{"compound": "Sc8TiP6", "space_group": "R-3", "system": "at 1.5 GPa", "method": "DFT-PBEsol", "volume [Å³ per atom]": 19.0}
{"compound": "Ga2InSc2N5", "space_group": "R3m", "system": "at 3 GPa", "method": "DFT-r2SCAN", "volume [Å³ per atom]": 10.8}
{"compound": "Hg3ZnMg2Sr2Si4", "space_group": "Cm", "method": "DFT-r2SCAN", "volume [Å³ per atom]": 22.1}
{"compound": "TiV3Sn2Ge2", "space_group": "P3m1", "method": "PET-OMat-S (machine-learned potential)", "volume [Å³ per atom]": 18.1}